Simulation summary

Calculations on tetragonal Cs₂NaSbSe₄ (I4̄2m) with r2SCAN yield a formation energy of -1.0 eV per atom. With r2SCAN, we obtain for monoclinic In₃AlNAs₃ (Cm) a formation energy of -0.3 eV per atom. With PET-OMat-S+D3(BJ) (machine-learned potential), we obtain for BaIn2P2 (R-3m) a formation energy of -0.6 eV per atom. Calculations on La4Se3SPo2 (Cm) with PBEsol yield a formation energy of -1.8 eV per atom. Calculations on hexagonal BN (P6₃/mmc) (starting model isostructural with NiAs) with RPA@r2SCAN yield a formation energy of 0.6 eV per atom. As measured, BN (hexagonal, P63/mmc) has a formation enthalpy of -59.97 kcal/mol, or -1.3 eV/atom (298 K, fluorine combustion calorimetry). With r2SCAN, we obtain for CuInBr4 (I-4) a formation energy of -0.9 eV per atom. With PBEsol, we obtain for hexagonal Co₉NiIr₂ (P6̄2m) a formation energy of 0.0 eV per atom. With r2SCAN, we obtain for monoclinic Mn₆SSe₂Te₃ (Pm) (remark: not the ground state) a formation energy of -0.7 eV per atom. With SevenNet-0 (machine-learned potential), we obtain for hexagonal Zr₄InN₂S (P6̄m2) a formation energy of -1.3 eV per atom. Calculations on cubic TaHf₃C₄ (Pm3̄m) with HSE06 (remark: doubtful: it includes the strain energy of another functional's geometry) yield a formation energy of -1.0 eV per atom. Calculations on orthorhombic RbKGaF₅ (Pmmm) with PBEsol yield a formation energy of -2.8 eV per atom. With PET-MAD-S 1.6 (machine-learned potential), we obtain for cubic SrLaCdIn (F4̄3m) a formation energy of -0.5 eV per atom. With PBEsol+SOC, we obtain for tetragonal YRu₂Sb₂ (I4/mmm) (remark: doubtful: it includes the strain energy of another functional's geometry) a formation energy of -0.4 eV per atom. Calculations on Rb2Zn2PAs (P-6m2) with MS2 yield a formation energy of -0.4 eV per atom. Calculations on orthorhombic MoAg (Amm2) with LAK (remark: doubtful: it includes the strain energy of another functional's geometry) yield a formation energy of 0.6 eV per atom. Calculations on trigonal Sn₂Ge₉Pb (P3m1) with r2SCAN yield a formation energy of 0.1 eV per atom.